Simulation summary

Li2PtF6 (Fm-3m) by GGA-PBEsol (remark: doubtful) -> directional harmonic mean hole mass ⟨1/m_h*⟩⁻¹ 2.965 m_e
AsS2 (C2/m, #12), +2% [010] uniaxial strain, lateral dimensions fixed by DSH -> calculated minimum direct energy gap 2.268 eV
Pt3CoFe4 (P4/mmm, #123) by PET-OMat-S (machine-learned potential) -> formation energy -0.17 eV atom⁻¹
Sc6SeTe8 (P3m1), +2% biaxial strain in the (0001) plane, other dimensions held by HSE -> calculated minimum direct energy gap 1.905 eV
ordered Mg0.25Cd0.75O (Pmmm, #47), biaxial ε_∥ = -1.5%, (001) plane by GGA-PBEsol -> atomic volume 12.1 A^3/atom
CoPtRh3Al3 (P4mm) by GGA-PBEsol -> formation energy -0.66 eV atom⁻¹
ZnPbTe2 (R-3m, #166) by AM05 -> average DOS within approximately ±0.2 eV of the Fermi level 0.197 states/eV per atom, average Fermi velocity 5.464 10⁵ m/s
PbNb8 (I4/mmm, #139) by r2SCAN+SOC -> atomic volume 18.7 A^3/atom
RbBrCl2 (R-3m, #166), biaxial ε_∥ = +1%, (0001) plane by rSCAN -> directional harmonic mean hole mass ⟨1/m_h*⟩⁻¹ 2.334 m_e
elpasolite GaKCs2F6 by HSE -> atomic volume 18.6 A^3/atom
UNCl (P4/nmm, #129) by rVV10 -> volumetric mass density 8.706 g cm⁻³, mean NN distance 2.571 Å, a-axis lattice constant 3.914 Å, cell length c 7.160 Å, average of the 4 shortest interatomic distances from the Cl site 3.152 Å [experimental value: a = 3.979, c = 6.811 Å (PbFCl type)]
SrBPO5 (P3221, #154), using the BaBPO5 cell parameters by GGA-PBEsol -> median of the energy distribution of optical transitions 11.98 eV
pyrite-type SiN2, (001)-plane biaxial strain: +2.4%, cell clamped out of plane by HSE -> electron band mass 0.57 m_e
Ni8MoV (P4/m, #83), uniaxially strained by -1.6% along [100] by AM05 -> calculated electronic band gap 0.00 eV
PdPt4Fe5 (Pmmm, #47) by PBEsol+SOC -> calculated electronic band gap 0.00 eV
Ag2F3 (R-3c, #167), initial symmetry R-3 by HSE (remark: doubtful: it includes the strain energy of another functional's geometry) -> formation energy -1.00 eV atom⁻¹